Calculated properties

monoclinic LiFrCO3 in P2_1/c
functional: r2SCAN
energy above hull: 0.0 meV/atom
density: 4.98 g/cm³
formation energy with spin-orbit coupling: -1.943 eV/atom

triclinic C24H38N4NiO4P2S4 in P-1
functional: r2SCAN+rVV10
elastic constant (C11): 11.4 GPa
elastic constant (C12): 8.0 GPa
elastic constant (C13): 10.6 GPa
elastic constant (C22): 19.2 GPa
elastic constant (C23): 15.2 GPa
elastic constant (C33): 30.3 GPa

RbNaSrCl4 in P21/m
functional: HSE06
computed band gap: 6.04 eV

monoclinic barium gold bismuth phosphide BaAu2BiP in P2_1/m
functional: r2SCAN+rVV10
reflectance (450 nm): 46 %
reflectance (550 nm): 47 %
reflectance (633 nm): 42 %
reflectance (650 nm): 41 %

monoclinic zinc indium gallium oxide Zn2InGaO5 in Cm
functional: r2SCAN
elastic constant (C11): 252 GPa
elastic constant (C12): 146 GPa
elastic constant (C13): 119 GPa
elastic constant (C22): 263 GPa
elastic constant (C23): 120 GPa
elastic constant (C33): 190 GPa

CaAc2RhO6 in P21/c
functional: r2SCAN
site moments (Rh): 0.55 μB

Heusler InAu2La in Fm-3m
functional: r2SCAN
states at the Fermi level per eV per atom of its element (La 5d): 0.67
states at the Fermi level per eV per atom of its element (La 4f): 0.068
states at the Fermi level per eV per atom of its element (Au 5d): 0.084
states at the Fermi level per eV per atom of its element (In 5s): 0.027
states at the Fermi level per eV per atom of its element (In 5p): 0.63

tetragonal potassium praseodymium titanium oxide KPrTiO4 in P4/nmm
functional: r2SCAN
volume: 14.0 Å³/atom